Calculated properties

crystal	case	theory	mean P–W distance (defect P to 2 W neighbours) [Å]
2H-WSe$_{2}$	defect pair of P at the Se position and Ta at the W position, 2H polytype, at the measured lattice, charge 0, Cs symmetry	PBEsol	2.380